According to r2SCAN meta-GGA, S_i migration in iridium oxide IrO2 (space group P4_2/mnm) (at rest S takes a site of O and pushes that atom out, at the highest saddle for diffusion along [001], S next to 3 O and 2 Ir) has a ħω of S (softer of two modes perpendicular to the path, fixed host) of 34 meV and a ħω of S (stiffer of two modes perpendicular to the path, fixed host) of 41 meV.
According to r2SCAN meta-GGA, S trapped at a vacancy of W in WSi2 (space group I4/mmm) (S next to 5 Si) has an energy quantum of the softest of the three localised sulfur vibrations with the host held fixed of 25 meV, an intermediate ħω of the three localized S modes in a rigid host lattice of 25 meV and a highest of the three localised-mode energies of sulfur (frozen host) of 56 meV.